- α-cristobalite SiO2(101) surface with 4.9 single silanol groups per nm², band of the symmetric C-H stretch of CH2 bonded to C and Mo (one mode per cell) at the reacting site after the step O-MoCl4* + BEt3 → O-MoEtCl3* + BEt2Cl (earlier: MoCl5 binds at O-H and loses Cl as HCl), 1.6 nm² supercell: rev-vdW-DF2 (remark: the product may have lower forms) d_avg of the bonds involved in the stretching mode 1.097 Å
- cubic diamond (C), native C interstitial (C_i), total magnetization (μB): 1 for q = -1, 0 for q = -2, metastable minimum for q = -1: DD-r2SCAN (remark: such values missed their lab check) vertical transition energy for radiative electron capture, initial charge state -1 0.34 eV, vertical defect-to-conduction-band transition energy, initial charge -2 0.49 eV, vertical emission energy for radiative hole capture at charge state -2 5.10 eV, vertical optical transition energy for hole ionization at q = -1 5.25 eV
- Si(SiH3)3–Br + HF reaction in water (Si–Br cleavage, cluster model of Si following a halogen etch), 3 additional explicit water molecules, 1 M etchant, associative mechanism: ωB97M-V/SMD//B3LYP-D4 (remark: this method missed its lab check; no saddle was found, so a constrained structure stands in for it) ΔG(isolated reactants → transition state 2) for cleavage of the Si–Br bond at 25 °C -2.3 kJ mol⁻¹
- CH3CH(CH2)CH3 detachment on Al/Ru-terminated RuAl(110) (Al(CH3CH(CH2)CH3)(acac) → Al(acac) + CH3CH(CH2)CH3, all species adsorbed), acac: acetylacetonate: harmonic transition-state theory on rev-vdW-DF2 (remark: this method missed its lab check on barriers) log10 k_fwd (s⁻¹) at 200 °C 2.0, log10 k_fwd (s⁻¹) at 300 °C 4.2, log10 k_fwd (s⁻¹) at 400 °C 5.7, log10 k_b (s⁻¹ per site, unit coverages) at 300 °C 4.2
- cleavage of the Si-N bond in Si(NH2)(OH)2-N(SiH3)2 (Si3N4 cluster model) by aqueous HF in the presence of HCl, associative mechanism, 3 additional explicit waters, preformed etchant complex at 1 mol/L: LC-ωPBE-D3(BJ)/SMD//B3LYP-D4 (remark: this method missed its lab check; the change with temperature is unreliable; probably overstates the barrier, as another protonated group would leave first; ωB97M-V's Si-N barriers are far below those from measured etch rates) common logarithm of the transition-state theory (TST) rate per bond per second with 1 molar pre-associated etchant at 80 °C 9.8
- Au5 cluster adsorbed on clean InP(110), most favorable lying-down configuration: r2SCAN+rVV10 (remark: may include a change of the surface itself; the flat form isn't level) shortest Au-Au internuclear distance in the cluster 2.66 Å, shortest distance to a surface P atom 2.28 Å, net atomic charge summed over the cluster, Bader method -0.74 e, sum of the Hirshfeld spin moments of the cluster atoms 0.0 μB, adhesion energy of the cluster to the support, without cluster relaxation energy (positive = attractive) 7.11 eV
- reaction ZrCp2Cl2* + H* → ZrCp2Cl* + HCl* on Si-terminated ZrSi2(021) (axes c < a < b): rev-vdW-DF2 (remark: a lower path, on which other bonds change too, may exist; the barrier may be far too high, as the path may not begin at the reactant's lowest pose) breaking Zr-Cl bond distance at the TS 3.41 Å, forming Cl-H bond distance at the TS 1.47 Å, absolute value of the transition-state imaginary frequency, frozen slab 108 1/cm, net adsorbate charge at the transition state from Bader analysis 0.10 e, ΔE_ZPE‡ for the forward reaction -0.09 eV
- isolated Ta adatom at the B-type step (triangular microfacet) on Pd(111): r2SCAN+rVV10 (remark: this method missed its lab check on barriers; the adatom is metastable, as it's lower once it enters or rearranges the surface; the slab's magnetism may be an artefact) E_a for hopping along the step foot 0.379 eV